Calculated properties

## S8SnTi2Zr (Cm, #8)
HSE06+D3(BJ) results
remark: doubtful: the cell and its end members may not have kept one structure
ΔH_mix relative to TiSnS4 (P3m1) and TiZrS4 (P3m1): 34.32 meV/atom